Computed values

Formula; Space group; System; Functional; Remark; Result
gaseous InMeI; -; name: iodo(methyl)indium; ωB97M-V//ωB97X-D3(BJ); -; "weight of In-centered 5s orbitals in the relaxed anion's excess-electron orbital 32 %; weight of In-centered 5p orbitals in the relaxed anion's excess-electron orbital 25 %; weight of C-centered 2p orbitals in the relaxed anion's excess-electron orbital 22 %; weight of I-centered 5p orbitals in the relaxed anion's excess-electron orbital 11 %; portion of the geometry-optimised anion's extra-electron orbital falling outside the shells occupied in the free atoms 5 %; root-mean-square (RMS) radius of the orbital occupied by the extra electron in the geometry-optimized anion 2.3 Å"
an isolated pair of neutral Ca and Pd atoms; -; lowest electronic state found, head-on collision, by centre-of-mass energy; scalar-relativistic PBE0; not checked against measurements; "r_min(E = 1 eV) 1.753 Å; r_min(E = 3 eV) 1.661 Å; r_min(E = 10 eV) 1.489 Å; r_min(E = 30 eV) 1.283 Å; r_min(E = 100 eV) 1.028 Å; r_min(E = 300 eV) 0.806 Å"
m-phase Hf0.5Zr0.5O2 (P21/c) with a cerium content of 6.25% of all cations; -; in-plane lattice fixed to the polar phase's (111) plane at +3% biaxial strain, most stable orientation of this phase, one Hf15Zr15Ce2O64 special quasirandom structure; HSE06 on r2SCAN+rVV10 geometries; not checked against measurements; computed energy gap (counting any defect levels) 4.18 eV
a-InGaZnO4 (cooling rate 3 K/ps); -; "Zn atom (neighbours O at 1.98, 2.02, 2.04, 2.06 and 2.25 Å; nearest metal Ga at 2.95 Å), melt-quench model no. 7, without defects"; r2SCAN; "not checked against measurements; a learned potential made the glass"; initial-state Zn 1s binding energy relative to the average for zinc in the defect-free film -0.10 eV
gas-phase reaction TiCl3(OEt) → TiCl2(OEt) + Cl; -; -; CCSD(T)//PBE0-D3(BJ); -; BDE_298 389.6 kJ mol⁻¹
(3 3 10) symmetric tilt boundary with tilt axis [1-10] in C11b WSi2; -; -; r2SCAN + Landauer transport; "this method missed its lab check on pure metals' clean boundaries; sensitive to the cell, as the crystal has few channels; may not be converged"; "specific resistance 9.75 fΩ m²; electron reflection coefficient R (mean) 59.9 %; Landauer conductance per unit cross-sectional area 0.06144 ×10¹⁵ S/m²"
dissociation of adsorbed CH3CH2CHCH2 into adsorbed CH3CHCHCH2 and H on Mo(110); -; -; harmonic transition-state theory on optB88-vdW//rev-vdW-DF2; the same calculation in rev-vdW-DF2 missed its lab check on barriers; "log10 of the forward rate constant in s⁻¹ at 200 °C 10.4; log10 of the forward rate constant in s⁻¹ at 300 °C 11.0; log10 of the forward rate constant in s⁻¹ at 400 °C 11.5; log₁₀(k_−1/s⁻¹), reverse step, per site with θ = 1 for each reacting adsorbate, T = 300 °C 5.8; log₁₀ of the surface reaction probability per collision from the gas phase at 300 °C 0.0"
diamond-cubic Ge; Fd-3m; S on Ge's site, net spin 1 μB at charge +1 and 0 μB at charge 0; HISS; "it has rearranged away from the named sites; one vibration describes it poorly; such barriers missed their lab check, and real ones can be far lower"; height of the crossing point above the initial-state minimum in the configuration coordinate diagram, hole capture at q = 0 0.00 eV